{"formula": "CaMg(TeO₃)₂", "sg": "C2/c, monoclinic", "xc": "r²SCAN", "mean on site force constant (Ca) [N/m]": 142, "mean on site force constant (Mg) [N/m]": 185, "mean on site force constant (Te) [N/m]": 511, "mean on site force constant (O) [N/m]": 213}